First-principles data

MoO2I⁺ + Cl + 2e⁻ channel in electron ionization of gaseous MoO2ClI | r²SCAN-D4//ωB97X-D3(BJ) (remark: not checked against measurements) | thermochemical onset at 0 K: 13.24 eV
gas-phase dissociative electron attachment e⁻ + Ru(OMe)3 → Ru(OMe)2⁻ + OCH3 | ωB97M-V//ωB97X-D3(BJ) (remark: not checked against measurements) | thermochemical onset at 0 K: 1.21 eV